DFT results

formula & space group & theory & result \\
\hline
monoclinic Mg$_2$Pd$_2$Si & C2/c & DFT (r2SCAN) & imaginary part of the dielectric constant due to interband transitions at 0.5 eV 60; imaginary part of the dielectric constant due to interband transitions at 0.75 eV 35; imaginary part of the dielectric constant due to interband transitions at 1 eV 35; imaginary part of the dielectric constant due to interband transitions at 1.25 eV 28; imaginary part of the dielectric constant due to interband transitions at 1.5 eV 24; imaginary part of the dielectric constant due to interband transitions at 2 eV 17 \\
CaAgZn2 & Cmcm & DFT (r2SCAN) & unscreened Drude ħω_p 5.36 eV; minimum Drude plasma frequency over polarization directions 4.35 eV; energy of the lowest-lying plasmon 10.80 eV; LSPR quality factor −ε′/ε″ (λ = 633 nm) 0.84; solar absorptance at zero transmittance 25 %; T$_{lum}$ (film thickness 10 nm) 30 % \\
trigonal BrH$_2$K$_3$ & P-3m1 & r²SCAN+rVV10 & VB1–VB2 splitting 0.00 eV \\
tetragonal B$_4$Ru$_4$U & I4$_1$/acd & DFT (r2SCAN) & U-6d N(E$_F$) per eV per U atom 0.022; U-5f N(E$_F$) per eV per U atom 0.23; Ru-4d N(E$_F$) per eV per Ru atom 0.046; B-2p N(E$_F$) per eV per B atom 0.014 \\
monoclinic NaPo$_2$Sb & C2/c & r²SCAN+rVV10 & imaginary part of the dielectric constant due to interband transitions at 0.5 eV 11; imaginary part of the dielectric constant due to interband transitions at 0.75 eV 9.9; imaginary part of the dielectric constant due to interband transitions at 1 eV 9.9; imaginary part of the dielectric constant due to interband transitions at 1.25 eV 13; imaginary part of the dielectric constant due to interband transitions at 1.5 eV 17; imaginary part of the dielectric constant due to interband transitions at 2 eV 31 \\
tetragonal Ge$_4$La$_2$Ni$_3$Sc & P-4m2 & DFT (r2SCAN) & unscreened Drude ħω_p 3.30 eV; minimum Drude plasma frequency over polarization directions 1.51 eV; energy of the lowest-lying plasmon 14.79 eV; solar absorptance at zero transmittance 48 %; T$_{lum}$ (film thickness 10 nm) 31 %; hyperbolic window width 0.00 eV \\
orthorhombic MgMoO$_6$Te & P2$_1$2$_1$2 & hybrid DFT (HSE06) & calculated direct gap E$_g$^dir 4.28 eV; calculated band gap in the presence of spin-orbit coupling 4.16 eV; calculated minimum direct band gap with spin-orbit coupling 4.25 eV \\
hexagonal Ca$_6$MnN$_5$ & P6$_3$/mcm & DFT (r2SCAN) & electron mass m* in the basal (ab) plane 2.5 m0; conduction-band effective mass along c 9.6 m0 \\